[rev-vdW-DF2] Co(CO)(NO) adsorbed on Co/Si-terminated CoSi2(110): shortest bond from adsorbate Co to surface Si = 2.30 Å, shortest bond from adsorbate Co to surface Co = 2.68 Å, shortest bond from adsorbate N to surface Si = 1.78 Å, shortest bond from adsorbate O to surface Si = 1.70 Å, Co-C bond length within the adsorbate = 1.75 Å, C-O bond length within the adsorbate = 1.15 Å
[rev-vdW-DF2] Co(CH3N(CH2)CH2CH2N(CH3)CH3)Cl2 adsorbate on CoSi(100) with mixed Co/Si termination: shortest bond from adsorbate Co to surface Si = 2.20 Å, shortest bond from adsorbate Co to surface Co = 2.60 Å, shortest bond from adsorbate C to surface Si = 1.99 Å, shortest bond from adsorbate N to surface Co = 2.19 Å, shortest bond from adsorbate Cl to surface Co = 2.23 Å, C-H bond length within the adsorbate = 1.15 Å